DFT results

According to r²SCAN, a C_{O}-Y_{Zr} pair in monoclinic zirconium dioxide (space group P2_1/c) (remark: C_O–Y_Zr(+5) may not be converged) has a metastable transition level above valence band (+5/+4) of 2.34 eV.
According to PBE0, a Ca_{Hf}-V_{O} pair in baddeleyite-type hafnia has a metastable transition level above valence band (+1/0) of 0.93 eV.